Computed values

PBEsol predicts that ZnTe in F-43m has a largest e33 over all crystal orientations of 0.10 C m⁻², a d33,max of 1.51 pC/N, a highest longitudinal piezoelectric g constant of 14.8 mV m/N, a maximum shear-mode piezoelectric charge coefficient of 2.6 pC/N, a hydrostatic piezoelectric charge coefficient of 0.0 pC/N and a maximum electromechanical coupling coefficient k_t² of 0.1 %. r2SCAN+U gives triclinic FeMgCa₃NaSi₄O₁₄ in P1, #1 a largest e33 over all crystal orientations of 0.44 C m⁻² and a maximum effective transverse piezoelectric coefficient e31,f of 0.75 C m⁻². r²SCAN gives orthorhombic Al₂ZnGeN₄ in Pmn2₁, #31 a largest e33 over all crystal orientations of 0.94 C m⁻², a d33,max of 3.1 pC/N, a highest longitudinal piezoelectric g constant of 35.0 mV m/N, a maximum shear-mode piezoelectric charge coefficient of 4.3 pC/N, a hydrostatic piezoelectric charge coefficient of 0.0 pC/N and a maximum electromechanical coupling coefficient k_t² of 2.5 %. PBEsol gives Cu3PS4 in Pmn21 a largest e33 over all crystal orientations of 0.20 C m⁻², a d33,max of 1.6 pC/N, a highest longitudinal piezoelectric g constant of 15.1 mV m/N, a maximum shear-mode piezoelectric charge coefficient of 2.0 pC/N, a hydrostatic piezoelectric charge coefficient of 0.1 pC/N and a maximum electromechanical coupling coefficient k_t² of 0.2 %. PBEsol predicts that Pb3CrO6 in Cmc21 has a largest e33 over all crystal orientations of 0.36 C m⁻², a d33,max of 13.0 pC/N, a highest longitudinal piezoelectric g constant of 71.4 mV m/N, a maximum shear-mode piezoelectric charge coefficient of 33.6 pC/N, a hydrostatic piezoelectric charge coefficient of 0.394 pC/N and a maximum electromechanical coupling coefficient k_t² of 1.1 %. PBEsol predicts that AgGaSiO4 in R3c has a largest e33 over all crystal orientations of 0.44 C m⁻², a d33,max of 6.1 pC/N, a highest longitudinal piezoelectric g constant of 140.3 mV m/N, a maximum shear-mode piezoelectric charge coefficient of 10.4 pC/N, a hydrostatic piezoelectric charge coefficient of 1.7 pC/N and a maximum electromechanical coupling coefficient k_t² of 4.0 %. PBEsol predicts that monoclinic Nb₃InO₉ in P2₁, #4 has a largest e33 over all crystal orientations of 5.21 C m⁻², a hydrostatic piezoelectric charge coefficient of 26.02 pC/N, a maximum electromechanical coupling coefficient k_t² of 19.3 %, a k²_max (thickness-shear mode) of 9.6 %, a maximum effective transverse piezoelectric coefficient e31,f of 1.42 C m⁻² and a (e31,f²/ε)_max of 4.1 GPa.